Simulation summary

Compound & Case & Method & Remark & Result \\
\hline
surface reaction CHCHCO_ads → CHCHC_ads + O_ads on single-crystal Ir(100) & - & harmonic transition-state theory on r2SCAN+rVV10//rev-vdW-DF2 & the same calculation in rev-vdW-DF2 missed its lab check on barriers & log10 of the forward rate constant in s⁻¹ at 200 °C 2.5; log10 of the forward rate constant in s⁻¹ at 300 °C 4.2; log10 of the forward rate constant in s⁻¹ at 400 °C 5.3; log10 of the reverse reaction rate per site in s⁻¹ at unit coverages and 300 °C 5.2 \\
C$_2$H$_4$(ads) → 2 CH$_2$(ads) on RuAl(110) with Al/Ru termination & - & harmonic transition-state theory on r2SCAN+rVV10//rev-vdW-DF2 & the same calculation in rev-vdW-DF2 missed its lab check on barriers; the slab's lower magnetic state isn't used & log10 of the forward rate constant in s⁻¹ at 200 °C 2.5; log10 of the forward rate constant in s⁻¹ at 300 °C 4.4; log10 of the forward rate constant in s⁻¹ at 400 °C 5.7; log10 of the reverse reaction rate per site in s⁻¹ at unit coverages and 300 °C 4.4; log10 of the fraction of gas-phase collisions with the surface that lead to reaction at 300 °C 0.0 \\
the reaction H2* + F* → HF* + H* on Al/Rh-terminated RhAl(110) precovered with 9.9 F per nm² & 1.01 nm² cell & harmonic transition-state theory on r2SCAN+rVV10//rev-vdW-DF2 & the same calculation in rev-vdW-DF2 missed its lab check on clean surfaces' barriers; the surface itself rearranges; it may split as it lands; the layer rearranges into a lower form than its reference; the layer has a lower arrangement that the search missed; the barrier may be too high, as the path starts above the reactants' lowest state; the search may have missed a lower arrangement of the layer; may include a further rebuilding of the surface; only an estimate, as no saddle converged & log10 of the forward rate coefficient in s⁻¹ per surface site at 200 °C, for unit coverages of the reactants -3.1; log10 of the forward rate coefficient in s⁻¹ per surface site at 300 °C, for unit coverages of the reactants -0.3; log10 of the forward rate coefficient in s⁻¹ per surface site at 400 °C, for unit coverages of the reactants 1.6 \\
surface reaction PF$_2$O_ads → PFO_ads + F_ads on single-crystal Rh(100) & - & harmonic transition-state theory on r2SCAN+rVV10//rev-vdW-DF2 & the same calculation in rev-vdW-DF2 missed its lab check on barriers & log10 of the forward rate constant in s⁻¹ at 200 °C 2.6; log10 of the forward rate constant in s⁻¹ at 300 °C 4.4; log10 of the forward rate constant in s⁻¹ at 400 °C 5.7; log10 of the reverse reaction rate per site in s⁻¹ at unit coverages and 300 °C 4.1 \\